1. MgPd2Al [Fm-3m], wavelength: 633, thickness: 10: DFT (PBEsol) least plasma energy over polarisations 8.08 eV, reflectance at 633 nm 73 %, plasmonic quality −ε1/ε2 at 633 nm 1.75, lightness L* 79, redness a* 6, yellowness b* 29
2. Cd₃Si₈C₈ [P3m1], wavelength: 450, thickness: 10: DFT (PBEsol) least plasma energy over polarisations 0.00 eV, ratio of the second-greatest to the greatest of the three principal plasma energies 1, width of the clear window above the lowest plasmon 0.00 eV, reflectance at 450 nm 13 %, plasmonic quality −ε1/ε2 at 450 nm 0.00, lightness L* 76